crystal; system; theory; remark; surface excess energy per unit area relative to the parent crystal and gaseous HF at 0 K, averaged over both sides [J/m2]; E_form from bulk monoclinic P21/c and free molecular HF at 0 K [meV per cation]
Pca2_1 ZrO2 (001) slab in vacuum (6 cation layers); polar axis along c, uptake of 2 HF per face per 27 Å² cell, face polarity as cut; PBEsol on r2SCAN+rVV10 geometries; "not checked against measurements; the film left that phase as it relaxed, and what it became depends on the search"; -1.020; -230.9